DFT results

DFT-HSE06 predicts that BTGS (P321, no. 150) has a computed minimum vertical gap between the valence and conduction bands of 5.74 eV.